First-principles data

| crystal | space group | case | functional | remark | surface energy [J/m2] |
|---|---|---|---|---|---|
| AcOBr | P4/nmm | (100) surface, 6.4 Å film | r²SCAN | - | 0.77 |
| Li2MgTiO4 | I-4m2 | (100) surface, 10.1 Å film | HSE06 | - | 0.74 |
| Nb3Ag2 | I4/mmm | (110) surface, 4.7 Å film | r²SCAN+D3(BJ) | - | 2.09 |
| PdNi5 | P-62m, hexagonal | (10-10)-oriented surface, 3.8 Å film | MEAM (force field) | - | 1.82 |
| Li2SrAg2P2 | R-3m, rhombohedral | (10-11)-oriented surface, 3.7 Å film | r²SCAN | - | 1.05 |
| In2AlAs3 | P6_3mc, hexagonal | (10-10)-oriented surface, 3.6 Å film | GGA-PBEsol | - | 0.47 |
| CsCl-type LaTl | Pm-3m | (110) surface, 8.3 Å film | HSE06 | doubtful: it includes the strain energy of another functional's geometry | 0.83 |
| Ru | R-3m, rhombohedral | (0001)-oriented surface, 10.7 Å film | GGA-PBEsol | - | 2.88 |